Simulation summary

formula & symmetry & theory & V/N [Å3/atom] \\
\hline
rhombohedral MgZn4S3Se2 & R3m & HSE06 hybrid DFT & 21.8 \\